Simulation summary

clean TiN(100), H2 adsorbed on a full inhibitor layer of butanoic acid (bound by nPrCOOH → C4H7O2* + ½ H2; 5.6 per nm²), 1.78 nm² cell by r2SCAN+rVV10 (remark: this method missed its lab check on layers' densities and losses) -> adsorption energy for molecular (undissociated) adsorption, negative if favorable -0.04 eV
amorphous Al2O3 surface bearing 7.2 OH groups per nm², reaction O-H* + MoO2Cl2 → O-MoO2Cl* + HCl at a full inhibitor layer of (dimethylamino)dimethyl(octyl)silane (bound by SiMe2(nOct)(NMe2) + H* → SiC10H23* + C2H7N; 2.7 per nm²), less one molecule per cell,, 1.11 nm² cell, gas at 10 Pa by transition-state theory on ωB97M-V//r2SCAN+rVV10 (remark: not checked against measurements; from a constrained structure, not a true saddle; one patch of a glass that a learned potential made; the separated products may be too high; the slab has a lower form; the top may be a constrained point on the way into the layer; with estimated vibrations) -> log10 of the net rate per site in s⁻¹ at 250 °C, ignoring competing reactions 1.8, log10 of the net rate per site in s⁻¹ at 400 °C, ignoring competing reactions 1.3, log10 of the net rate per site in s⁻¹ at 550 °C, ignoring competing reactions 1.1
amorphous HfO2 with 6.7 OH per nm², reaction O-H* + LaCp3 → O-La(C5H5)2* + CpH (LaCp3 = tris(cyclopentadienyl)lanthanum) at a full inhibitor layer of aniline (bound by aniline + OH* → C6H6N* + H2O; 4.2 per nm²), less one molecule per cell,, 1.19 nm² cell by HSE06-D3(BJ)//r2SCAN+rVV10 (remark: not checked against measurements; a surface atom is drawn up, over an unknown barrier; one patch of a glass that a learned potential made) -> energy change of reaction from isolated reactants to adsorbed products 0.60 eV, ΔE, separated reactants → separated products 0.29 eV
clean ruthenium (10-10) surface, reaction Hf(NMe2)4 → Hf(NMe2)3* + NMe2* (Hf(NMe2)4 = tetrakis(dimethylamido)hafnium) at a full inhibitor layer of aniline (bound by aniline → C6H6N* + ½ H2; 3.3 per nm²), 0.92 nm² cell, gas at 10 Pa by transition-state theory on rev-vdW-DF2//r2SCAN+rVV10 (remark: not checked against measurements; crowded by its periodic images; its electronic state is in doubt; r2SCAN+rVV10's magnetism here may be an artefact; the inhibitors move aside, over an unknown barrier; with estimated vibrations) -> log10 of the first-order rate constant for reaction of the adsorbed species, in s⁻¹, at 250 °C -19.1
GaN(0001) with θ(OH) = 0.75 and θ(H2O) = 0.25 per top-layer Ga atom, reaction O-H* + HfCl4 → O-HfCl3* + HCl, 1.05 nm² cell, gas at 10 Pa by transition-state theory on r2SCAN+rVV10 (remark: this method missed its lab check on sticking probabilities; a lower path may exist; includes a surface proton's move; other bonds change too; the polar slab has an unscreened field; the slab has a lower form) -> log10 of the net rate per site in s⁻¹ at 150 °C, ignoring competing reactions 4.2, log10 of the net rate per site in s⁻¹ at 250 °C, ignoring competing reactions 4.1, log10 of the net rate per site in s⁻¹ at 350 °C, ignoring competing reactions 4.1, log10 of the net rate per site in s⁻¹ at 450 °C, ignoring competing reactions 4.0
clean copper (110) surface, tetrakis(dimethylamido)hafnium adsorbed on a full inhibitor layer of aniline (bound by aniline → C6H6N* + ½ H2; 3.7 per nm²), less one molecule per cell,, 1.08 nm² cell, gas at 10 Pa by transition-state theory on optB88-vdW//r2SCAN+rVV10 (remark: not checked against measurements; with estimated vibrations) -> log₁₀ of the equilibrium fractional surface coverage of the undissociated molecule at 250 °C, reactions excluded -4.2
bare W(110), reaction SiH2(NEt2)2 → SiH2(NEt2)* + NEt2* (SiH2(NEt2)2 = bis(diethylamino)silane) at a full inhibitor layer of aniline (bound by aniline → C6H6N* + ½ H2; 2.7 per nm²), 1.48 nm² cell by r2SCAN+rVV10 (remark: the inhibitors move aside, over an unknown barrier) -> reacting Si···N separation at the transition state 2.87 angstrom, reacting Si···W separation at the transition state 2.50 angstrom, reacting N···W separation at the transition state 2.27 angstrom
4H-SiC(0001) with 1 ML of H (one atop each surface Si), reaction Si-H* + Hf(MeCp)2Me(OMe) → Si-Me* + HfH(MeCp)2(OMe) (Hf(MeCp)2Me(OMe) = methoxo(methyl)bis(methylcyclopentadienyl)hafnium), 0.98 nm² cell, gas at 10 Pa by transition-state theory on r2SCAN+rVV10 (remark: this method missed its lab check on sticking probabilities; a lower path may exist; on the hexagonally stacked one of this polytype's two terraces; with estimated vibrations) -> log10 of the net rate per site in s⁻¹ at 150 °C, ignoring competing reactions -28.3, log10 of the net rate per site in s⁻¹ at 250 °C, ignoring competing reactions -23.7, log10 of the net rate per site in s⁻¹ at 350 °C, ignoring competing reactions -20.6, log10 of the net rate per site in s⁻¹ at 450 °C, ignoring competing reactions -18.3
amorphous SiO2 surface bearing 4.1 OH groups per nm², reaction O-H* + RuCpEt(CO)2 → O-Ru(C5H5)(CO)2* + C2H6 (RuCpEt(CO)2 = dicarbonyl(cyclopentadienyl)(ethyl)ruthenium) at a full inhibitor layer of acetic acid (bound by AcOH + OH* → C2H3O2* + H2O; 3.4 per nm²), less one molecule per cell,, 1.45 nm² cell, gas at 10 Pa by transition-state theory on optB88-vdW//r2SCAN+rVV10 (remark: not checked against measurements; one patch of a glass that a learned potential made; the slab has a lower form; with estimated vibrations) -> log10 of the first-order rate constant for reaction of the adsorbed species, in s⁻¹, at 250 °C -0.6
non-crystalline Si3N4 with 4.3 surface NH2 and 4.3 surface NH per square nanometer, reaction Mo(CO)6 → MoC6O6(NH2)* (in which the surface's Si-N bond parts, with what it took from the surface in brackets) at a full inhibitor layer of octylphosphonic acid (bound by OctPO3H2 + NH2* → PC8H18O3* + NH3; 4.3 per nm²), 1.16 nm² cell, gas at 10 Pa by transition-state theory on ωB97M-V//r2SCAN+rVV10 (remark: not checked against measurements; from a constrained structure, not a true saddle; its edge-sharing tetrahedra may be unusually reactive; one patch of a glass that a learned potential made; other bonds change too; the final products' energy is unknown; the slab has a lower form; with estimated vibrations) -> log10 of the net rate per site in s⁻¹ at 150 °C, ignoring competing reactions -94.0, log10 of the net rate per site in s⁻¹ at 250 °C, ignoring competing reactions -76.1, log10 of the net rate per site in s⁻¹ at 350 °C, ignoring competing reactions -63.9
bare Pt(111), reaction Ru(acac)2(CO)2 → Ru(acac)(CO)2* + acac* (Ru(acac)2(CO)2 = bis(acetylacetonato)dicarbonylruthenium), 1.67 nm² cell, gas at 10 Pa by transition-state theory on r2SCAN+rVV10 (remark: this method missed its lab check on sticking probabilities; a higher saddle may lie on the way; its electronic state is in doubt; the adsorbed molecule has a nearly broken bond; the saddle may be that of another motion; with estimated vibrations) -> log10 of the first-order pre-exponential factor for reaction of the adsorbed species in s⁻¹ at 250 °C 14.5, log10 of the first-order rate constant for reaction of the adsorbed species, in s⁻¹, at 250 °C 4.6
wurtzite CoO(0001) with 5.7 bridging OH per nm² (a model of cobalt's native oxide), reaction OH* + EtOH → OEt* + H2O (EtOH = ethanol), 1.40 nm² cell, gas at 10 Pa by transition-state theory on r2SCAN+rVV10 (remark: this method missed its lab check on sticking probabilities; an upper limit; no saddle was found) -> base-10 logarithm of the reactive sticking coefficient, 250 °C 0.0
amorphous Si2N2O with surface coverages of 1.7 nm⁻² for NH2, 3.4 nm⁻² for OH and 3.4 nm⁻² for NH, tetrakis(dimethylamido)hafnium adsorbed on a full inhibitor layer of (dimethylamino)trimethylsilane (bound by SiMe3(NMe2) + H* → SiC3H9* + C2H7N; 2.5 per nm²), less one molecule per cell,, 1.18 nm² cell by optB88-vdW//r2SCAN+rVV10 (remark: not checked against measurements; one patch of a glass that a learned potential made; the slab has a lower form) -> adsorption energy for molecular (undissociated) adsorption, negative if favorable -1.13 eV
Si0.5Ge0.5(100) with Si–Ge dimers each carrying OH on the Si and H on the Ge, the OH alternating sides along the row, reaction Ge-H* + Hf(NMe2)4 → Ge-Hf(NMe2)3* + HNMe2 (Hf(NMe2)4 = tetrakis(dimethylamido)hafnium), 1.22 nm² cell, gas at 10 Pa by transition-state theory on r2SCAN+rVV10 (remark: this method missed its lab check on sticking probabilities; one random arrangement of the alloy; with estimated vibrations) -> log10 of the first-order pre-exponential factor for reaction of the adsorbed species in s⁻¹ at 250 °C 13.1, log10 of the first-order rate constant for reaction of the adsorbed species, in s⁻¹, at 250 °C 7.2
clean molybdenum (110) surface, AlCl3 adsorbed on a full inhibitor layer of (dimethylamino)trimethylsilane (bound by SiMe3(NMe2) → SiC5H14N* + ½ H2; 2.0 per nm²), less one molecule per cell,, 1.54 nm² cell, gas at 10 Pa by transition-state theory on rev-vdW-DF2//r2SCAN+rVV10 (remark: not checked against measurements; with estimated vibrations) -> log₁₀ of the equilibrium fractional surface coverage of the undissociated molecule at 250 °C, reactions excluded 0.0
bare c-TaN(100) (distorted), bis(dimethylamino)dimethylsilane adsorbed, 1.54 nm² cell by rev-vdW-DF2//r2SCAN+rVV10 (remark: not checked against measurements; a structure isn't fully relaxed; its electronic state is in doubt; the ideal slab's distortion is peculiar to this cell) -> adsorption energy for molecular (undissociated) adsorption, negative if favorable -2.05 eV
dimerized Si(100)-(2×1) slab bearing one OH per dimer along one side of the row and one H per dimer along the other, tetrakis(ethylmethylamido)hafnium adsorbed, 1.18 nm² cell by ωB97M-V//r2SCAN+rVV10 (remark: not checked against measurements; crowded by its periodic images) -> adsorption energy for molecular (undissociated) adsorption, negative if favorable -1.34 eV
clean rhodium (111) surface, reaction MoO2Cl2 → MoO2Cl* + Cl* at a full inhibitor layer of (dimethylamino)trimethylsilane (bound by SiMe3(NMe2) → SiC5H14N* + ½ H2; 2.0 per nm²), 0.99 nm² cell by r2SCAN+rVV10 (remark: not checked against measurements; r2SCAN+rVV10's magnetism here may be an artefact) -> ETS relative to the separated reactants -1.09 eV, Ea from the adsorbed state 1.04 eV, energy change of reaction from isolated reactants to adsorbed products -2.77 eV
amorphous InGaZnO4 surface bearing 6.9 OH groups per nm², reaction MoF6 → MoF5* + F* (with one of the surface's O pulled off it and onto the Mo), 1.16 nm² cell, gas at 10 Pa by transition-state theory on ωB97M-V//r2SCAN+rVV10 (remark: r2SCAN+rVV10 missed its lab check on sticking probabilities; a lower, reacted state exists; an approximate top, which may be no true saddle; includes a rearrangement of the surface; one patch of a glass that a learned potential made; other bonds change too; the saddle covers only part of the step; the saddle may be that of another motion; the slab has a lower form; with estimated vibrations) -> log10 of the forward rate per site in s⁻¹ at 250 °C, ignoring the reverse reaction 4.2